DFT results

At the r2SCAN + T-matrix and Boltzmann transport level, N-site Se (SeN) in β-N4Si3 (1 × 10²⁰ cm⁻³ defects of charge -1 at the N(2c) site on the C_3 axis, excluding scattering by free carriers) (remark: this method missed its lab check on dopants that give free carriers; the defect's scattering is probably a little low; this method makes the pure crystal's conductivity far too high) shows a mean defect scattering rate of 2 THz phonons of 1.7 ns⁻¹, a mean defect scattering rate of 3 THz phonons of 24 ns⁻¹, a mean defect scattering rate of 4 THz phonons of 200 ns⁻¹, a mean defect scattering rate of 6 THz phonons of 180 ns⁻¹, a mean defect scattering rate of 8 THz phonons of 170 ns⁻¹ and a mean defect scattering rate of 12 THz phonons of 160 ns⁻¹.